Computed values

crystal, space group, system, functional, EA [eV]
Ba2MgSO6, Fm-3m, "(110)-oriented surface, 11.0 Å film", optB88-vdW, 3.52